Relaxed structures from a DFT study of these cases:
- S on Co's site in CoSi2 (Fm-3m)
- S on Si's site in CoSi2 (Fm-3m)
- an added S atom in CoSi2 (Fm-3m)

They can include metastable forms and reference structures, such as a clean host or a free molecule. Learned potentials proposed many of the starting structures, and made any amorphous part.

A periodic cell (Co64SSi128), relaxed in r2SCAN:
193
Lattice="0 10.632 10.632 10.632 0 10.632 10.632 10.632 0" pbc="T T T"
Co 7.974 7.974 0.002
Si 6.644 6.644 1.317
Si 9.304 9.304 1.317
Si 1.182 1.182 1.427
Si 4.134 4.134 1.427
Co 2.658 0.075 2.653
Co 0.075 2.658 2.653
Co 2.658 2.658 2.711
Co 5.241 2.658 2.653
Co 2.658 5.241 2.653
Si 6.647 3.989 3.989
Si 3.989 6.647 3.989
Si 9.3 6.648 3.977
Si 6.65 6.65 3.982
Si 6.648 9.3 3.977
Si 9.298 9.298 3.982
Si 11.959 9.301 3.989
Si 9.301 11.959 3.989
Si 4.049 1.267 4.083
Si 1.267 4.049 4.083
Si 4.049 4.049 4.083
Si 11.899 11.899 4.083
Co 2.658 2.658 5.274
Co 5.341 5.341 5.342
Co 7.974 7.974 5.314
Co 10.607 10.607 5.342
Si 9.29 3.991 6.625
Si 9.306 6.642 6.644
Si 11.957 6.658 6.625
Si 3.991 9.29 6.625
Si 6.642 9.306 6.644
Si 6.658 11.957 6.625
Si 6.649 1.33 6.653
Si 3.988 3.988 6.659
Si 6.649 3.986 6.653
Si 1.33 6.649 6.653
Si 3.986 6.649 6.653
Si 6.659 6.659 6.659
Si 9.289 9.289 6.659
Si 11.962 9.299 6.653
Si 14.618 9.299 6.653
Si 9.299 11.962 6.653
Si 11.96 11.96 6.659
Si 14.62 11.96 6.659
Si 9.299 14.618 6.653
Si 11.96 14.62 6.659
Co 7.974 5.316 7.976
Co 5.316 7.974 7.976
Co 10.632 7.974 7.976
Co 15.948 7.974 7.976
Co 7.974 10.632 7.976
Co 13.29 10.638 7.973
Co 18.605 10.632 7.976
Co 10.638 13.29 7.973
Co 15.941 13.29 7.973
Co 7.974 15.948 7.976
Co 13.29 15.941 7.973
Co 10.632 18.605 7.976
Si 11.832 4.116 9.131
Si 4.116 11.832 9.131
Si 9.263 1.337 9.292
Si 6.637 3.986 9.302
Si 9.263 3.979 9.292
Si 3.986 6.637 9.302
Si 6.643 6.643 9.306
Si 9.298 6.65 9.302
Si 11.968 6.685 9.292
Si 14.611 6.685 9.292
Si 1.337 9.263 9.292
Si 3.979 9.263 9.292
Si 6.65 9.298 9.302
Si 9.305 9.305 9.306
Si 11.962 9.311 9.302
Si 14.618 9.311 9.302
Si 17.275 9.305 9.306
Si 6.685 11.968 9.292
Si 9.311 11.962 9.302
Si 11.961 11.961 9.307
Si 14.618 11.961 9.307
Si 17.269 11.962 9.302
Si 6.685 14.611 9.292
Si 9.311 14.618 9.302
Si 11.961 14.618 9.307
Si 14.618 14.618 9.307
Si 9.305 17.275 9.306
Si 11.962 17.269 9.302
Co 5.316 5.316 10.631
Co 10.657 5.291 10.61
Co 7.974 7.974 10.634
Co 13.29 7.972 10.639
Co 10.632 10.632 10.631
Co 15.948 10.632 10.631
Co 5.291 10.657 10.61
Co 7.972 13.29 10.639
Co 13.29 13.29 10.631
Co 18.608 13.29 10.639
Co 10.632 15.948 10.631
Co 13.29 18.608 10.639
Si 9.304 6.644 11.949
Si 6.644 9.304 11.949
Si 9.273 3.983 11.965
Si 6.644 6.644 11.963
Si 11.965 6.675 11.965
Si 14.615 6.675 11.965
Si 3.983 9.273 11.965
Si 9.304 9.304 11.963
Si 11.957 9.314 11.959
Si 14.623 9.314 11.959
Si 17.276 9.304 11.963
Si 6.675 11.965 11.965
Si 9.314 11.957 11.959
Si 11.961 11.961 11.957
Si 14.619 11.961 11.957
Si 17.266 11.957 11.959
Si 19.905 11.965 11.965
Si 6.675 14.615 11.965
Si 9.314 14.623 11.959
Si 11.961 14.619 11.957
Si 14.619 14.619 11.957
Si 17.266 14.623 11.959
Si 9.304 17.276 11.963
Si 11.957 17.266 11.959
Si 14.623 17.266 11.959
Si 11.965 19.905 11.965
Si 11.814 4.134 12.059
Si 4.134 11.814 12.059
Co 7.98 5.311 13.284
Co 5.311 7.98 13.284
Co 10.637 7.967 13.284
Co 15.943 7.967 13.284
Co 7.967 10.637 13.284
Co 13.29 10.63 13.284
Co 18.612 10.637 13.284
Co 10.63 13.29 13.284
Co 15.95 13.29 13.284
Co 7.967 15.943 13.284
Co 13.29 15.95 13.284
Co 10.637 18.612 13.284
Si 11.959 6.647 14.621
Si 9.298 6.65 14.614
Si 6.65 9.298 14.614
Si 9.3 9.3 14.609
Si 11.961 9.305 14.611
Si 14.619 9.305 14.611
Si 6.647 11.959 14.621
Si 9.305 11.961 14.611
Si 11.956 11.956 14.6
Si 14.624 11.956 14.6
Si 17.275 11.961 14.611
Si 9.305 14.619 14.611
Si 11.956 14.624 14.6
Si 14.624 14.624 14.6
Si 17.275 14.619 14.611
Si 19.933 14.621 14.621
Si 11.961 17.275 14.611
Si 14.619 17.275 14.611
Si 17.28 17.28 14.609
Si 14.621 19.933 14.621
Co 7.974 7.974 15.946
Co 13.29 7.964 15.933
Co 10.628 10.628 15.935
Co 15.952 10.628 15.935
Co 7.964 13.29 15.933
Co 13.29 13.29 15.922
Co 18.616 13.29 15.933
Co 10.628 15.952 15.935
Co 15.952 15.952 15.935
Co 13.29 18.616 15.933
Co 21.239 15.973 15.974
Co 15.973 21.239 15.974
Si 11.961 11.961 17.221
Si 14.619 11.961 17.221
Si 11.961 14.619 17.221
Si 14.619 14.619 17.221
Si 9.306 9.306 17.276
Si 11.957 9.29 17.257
Si 9.29 11.957 17.257
Si 17.29 14.623 17.257
Si 14.623 17.29 17.257
Si 17.274 17.274 17.276
Si 19.921 17.291 17.291
Si 17.291 19.921 17.291
Co 13.29 10.629 18.592
Co 10.629 13.29 18.592
Co 15.951 13.29 18.592
Co 13.29 15.951 18.592
Si 11.832 11.832 19.763
Si 14.748 14.748 19.763
Si 17.282 17.282 19.934
Si 19.93 19.93 19.934
S 13.29 13.29 20.97
Co 10.657 10.657 21.242
Co 15.923 15.923 21.242
